First-principles data

| Formula | Space group | Theory | Total spin magnetic moment with spin-orbit coupling [μB per formula unit] |
|---|---|---|---|
| triclinic Tl6Fe3Cl14 | P1 | r²SCAN+U+rVV10 | 4.00 |
| tetragonal LaMgBi2 | P4/nmm | r²SCAN+rVV10 | 0.39 |
| monoclinic Sr8Ga2Sn | C2/m | r²SCAN | 1.89 |
| monoclinic Ba4RhAu2 | C2/m | r²SCAN | 0.35 |
| orthorhombic Y3SbS | Cmcm | r²SCAN+rVV10 | 0.44 |
| RbV3Sb5 | P6/mmm | r²SCAN+rVV10 | 0.51 |
| monoclinic Tl2CdNp3O12 | C2/m | r²SCAN+U | 0.95 |
| CuCo3Sn2S8 | Imm2 | r²SCAN | 2.00 |
| Tl2ScNb6Cl18 | R-3 | r²SCAN | 0.99 |
| orthorhombic Sc6PtGa2 | Immm | r²SCAN | 0.51 |
| monoclinic Sr6Bi2AsSe | P21/c | r²SCAN+rVV10 | 0.97 |
| triclinic Ba2Pt7O18 | P-1 | r²SCAN | 0.11 |